{"formula": "Sc3Te2S2", "sg": "No. 12", "xc": "DFT-LDA", "DOS within ~0.2 eV of E_F [states/eV per atom]": 0.474}
{"formula": "Mg4Pd3In", "sg": "P4/mmm", "case": "+1.2% uniaxial strain along [001]", "xc": "DFT (PBEsol)", "DOS within ~0.2 eV of E_F [states/eV per atom]": 0.326, "energy relative to the unstrained structure [meV/atom]": 0.155, "uniaxial stress (tension positive) [GPa]": 0.110}